Crystal, Symmetry, Functional, Average volume per atom [A^3/atom]
BeSiAs2, #160, PBEsol, 18.7